Calculated properties

Na2HfCl4Br2 [I4/m] / r2SCAN / calculated minimum direct energy gap 4.086 eV
MnCo [Pmma, #51], +1% biaxial strain parallel to (001) / PET-OMat-S (machine-learned potential) / ΔE vs. the undeformed cell 2.610 meV per atom / direction-averaged in-plane stress σ_ip (positive for tension) 4.123 GPa